Calculated properties

Task: estimate the r²SCAN-D4//ωB97X-D3(BJ) result for the gas-phase dissociative ionization e⁻ + IrCp(CO)(CNMe) → IrCp(CNMe)⁺ + CO + 2 e⁻ (CNMe: methyl isocyanide) (remark: not checked against measurements).
Answer: thermochemical threshold energy at 0 K 9.33 eV

Task: estimate the HSE06-D3(BJ)//r²SCAN+rVV10 result for the reaction N-AlMe2* + NH3 → N-AlMe(NH2)* + CH4 (co-reactant's ligand exchange; following N-H* + AlMe3 → N-AlMe2* + CH4; the grafted Al is bonded to one N and one NH2 of the surface) on AlN(10-10), with one NH2 on each top Al and one H on each top N (0.93 nm² cell) (remark: not checked against measurements).
Answer: adsorption energy before reaction (negative if bound) -0.38 eV, reaction energy (from the separated reactants to the separated products) -0.41 eV, reaction energy (from the separated reactants to the separated products, at the best site found) -1.10 eV, reaction energy (from the separated reactants to the adsorbed products, before desorption) -0.63 eV and desorption energy of the gaseous product 0.23 eV

Q: What does r²SCAN on r²SCAN+rVV10 geometries give for a C atom (in C5H8O2; bonded to 2 C and O) of reacted acetylacetone (enol) (turned into C6H11O2 (with CH3 from the slab, on Si)) on (101) surface of α-cristobalite SiO$_2$ with Si-CH$_3$ groups at a coverage of 4.9 nm⁻² (0.61 nm⁻² coverage) (remark: other products may be lower)?
A: The Bader charge of C (ground state) is 0.28 e, the Bader charge of C (with the core hole, counting its charge) is -0.61 e and the adsorbate's gain of Bader electrons with the core hole (which overstates the charge transfer) is 0.21.

Task: estimate the r²SCAN result for the 90° partial dislocation of Shockley type in BAs in F$\bar{4}$3m, no. 216 (Burgers vector 1/6⟨112⟩, line along ⟨110⟩, glide plane (111), core structure: glide set, with the single-period reconstruction, dipole array with cores 16 Å apart) (remark: not checked against measurements; the cell has little or no gap, so it may not be converged).
Answer: smallest bond angle (at the As core) 84 degrees and largest bond angle (at the As core) 143 degrees

Q: What does binary-encounter-Bethe (BEB) theory on Hartree-Fock orbitals with an ωB97M-V threshold give for gaseous PhCHO (name: benzaldehyde)?
A: The peak total electron-impact ionization cross section is 14.9 Å².

Task: estimate the r²SCAN+rVV10 on rescaled rev-vdW-DF2 geometries result for a stepped Ru(10$\bar{1}$5) slab with one Sn-for-Ru substitution in its topmost atomic plane (remark: the same calculation in rev-vdW-DF2 missed its lab check on pure metals).
Answer: substitution energy (Sn taken from solid α-Sn, Ru returned to solid Ru) -2.49 eV and segregation energy (from the like site 3.9 Å deep, negative if this site is favored) -3.05 eV

Task: estimate the HSE06 on r²SCAN geometries result for a Zn atom (bonded to 4 O at 1.91 to 1.99 Å) in am-InGaZnO$_4$ (undefected host, quenched structure no. 1) (remark: such values missed their lab check; a learned potential made the glass).
Answer: quadrupole coupling C_Q of ⁶⁷Zn 22.3 MHz

Task: estimate the r²SCAN+rVV10 result for the reaction C4H9S* + H2 → BuSH + H* at a full inhibitor layer of butanethiol (bound by BuSH → C4H9S* + ½ H2; 5.6 per nm²) on bare TiN(100) (1.78 nm² cell) (remark: this method missed its lab check on layers' densities and losses).
Answer: reaction energy (from the separated reactants to the adsorbed products) 0.53 eV, reaction energy (from the separated reactants to the separated products) 1.44 eV and desorption energy of the gaseous product 0.91 eV

Task: estimate the r²SCAN on r²SCAN+rVV10 geometries result for an O atom (in C12H27HfO3; bonded to C and Hf; accepting an H bond from O; O-C 1.41 Å, O-Hf 2.01 Å) of the adsorbed product of the step O-H* + Hf(OtBu)4 → O-Hf(OtBu)3* + tBuOH on α-Al$_2$O$_3$ (0001) (hydroxylated, bridging OH: 15.3 nm⁻²) (0.73 nm⁻² coverage) (remark: the product may have lower forms).
Answer: Bader charge of O (ground state) -1.25 e, Bader charge of O (with the core hole, counting its charge) -0.73 e and adsorbate's gain of Bader electrons with the core hole (which overstates the charge transfer) 0.15

Task: estimate the rev-vdW-DF2 result for the surface reaction TiBr$_4$* + AlH$_3$* → AlH$_3$Br* + TiBr$_3$* on the Al-terminated γ-TiAl(110) surface (remark: this method missed its lab check; a lower path, on which other bonds change too, may exist).
Answer: activation barrier from the separately adsorbed reactants 1.03 eV

Q: What does harmonic transition-state theory on optB88-vdW//rev-vdW-DF2 give for the reaction MoH2Cp2* → MoHCp2* + H* on Mo/N-terminated β-Mo2N(001) (remark: the same calculation in rev-vdW-DF2 missed its lab check on barriers; it probably has a faster way to split)?
A: The log10 of the forward rate constant in s⁻¹ (200 °C) is 8.9, the log10 of the forward rate constant in s⁻¹ (300 °C) is 9.7, the log10 of the forward rate constant in s⁻¹ (400 °C) is 10.3, the log10 of the backward rate constant in s⁻¹ (300 °C, per site at unit coverages) is 10.9 and the log10 of the reaction probability per collision from the gas (300 °C) is 0.0.

Q: What does ωB97M-V//r²SCAN+rVV10 give for the reaction OH* + BuPO3H2 → O2P(OH)Bu* + H2O (BuPO3H2 = butylphosphonic acid) on amorphous Ta2O5 with 4.7 OH per nm² (1.27 nm² cell) (remark: r2SCAN+rVV10 missed its lab check on barriers; a higher saddle may lie on the way; a lower path may exist; one patch of a glass that a learned potential made; the slab has a lower form)?
A: The activation barrier (from the adsorbed state) is 0.10 eV and the transition-state energy (relative to the separated reactants) is -2.16 eV.